DFT results

Ti10Co2CN4I3 (#115), wavelength: 555, thickness: 200 by r2SCAN, for the best-conducting or the mean polarisation (remark: above a zero of ε1 at 1.70 eV that is too damped to count) → energy of the first plasmon for the polarisation of highest conductivity or averaged over polarisations 14.69 eV